Within N12, a neutral Zn vacancy (VZn) (site 2 of 2) in CdZnO2 (R3m) (vs. pure elements, 32 atoms/cell) (remark: doubtful: it includes the strain energy of another functional's geometry) is found to have an E_f of 5.36 eV.

Within DFT-r2SCAN, Hf on the Sc site (HfSc) in MgY2ScC (P4/mmm) (1 out of 6) is found to have a D(E) averaged from about 0.4 eV below to about 0.4 eV above E_F of 0.774 states/eV per atom.

Pb on the Ge site (PbGe) (site 2 of 3) in Y2CuNi3Ge4 (P-4m2) (1 out of 12) was studied in r2SCAN+SOC, where its D(E) averaged from about 0.4 eV below to about 0.4 eV above E_F equals 0.433 states/eV per atom.

Within PET-MAD-S 1.6 (machine-learned potential), a neutral Ca vacancy (VCa) in Ca2Zn3Ga4Al (P-4m2) (vs. pure elements, 40 atoms/cell) is found to have an E_f of 3.13 eV.